* isolated Hf⁰–Hg⁰ atom pair, minimum-energy electronic state among those found: scalar-relativistic r2SCAN energy of the next electron configuration found above the lowest (0.45 Å apart) 0.05 eV, energy of the next electron configuration found above the lowest (0.5 Å apart) 0.82 eV, energy of the next electron configuration found above the lowest (0.6 Å apart) 0.39 eV, energy of the next electron configuration found above the lowest (0.7 Å apart) 0.09 eV, energy of the next electron configuration found above the lowest (0.8 Å apart) 0.04 eV, energy of the next electron configuration found above the lowest (0.9 Å apart) 0.09 eV